Calculated properties

Crystal, Symmetry, System, Method, Remark, Calculated widest gap in the density of states around EF [eV], Calculated energy gap between occupied and unoccupied states [eV], observed
InGaSeTe, P-6m2, -, PBE+D3(BJ), -, 0.299, 0.299, -
K2TaNbO6, Pm, "neutral missing oxygen atom (site 3 of 5), cell size N_atoms = 30", DFT (PBEsol), "doubtful: the moment doesn't fit the electron count, so bands are partly filled on this k-mesh", 1.713, 0.000, undoped KTa0.5Nb0.5O3 (alloy): band gap = 3.6 eV
LiBC, P63/mmc, "Ag substituting for Li, 1 in 18", HSE06@PBE, -, 1.446, 1.446, -
CdI2-type MgBr2, -, biaxially strained by -0.5% in the (0001) plane, B3LYP, -, 6.058, 6.058, unstrained MgBr2 (P-3m1): band gap = 8.2 eV